Benchmark for Cs2Sn3Se7 (C2/c)

Density. In the lab it is 3.57 g/cm³ (monoclinic, single crystal, directly measured, not X-ray density). Calculations give 3.64 g/cm³ with r2SCAN+rVV10.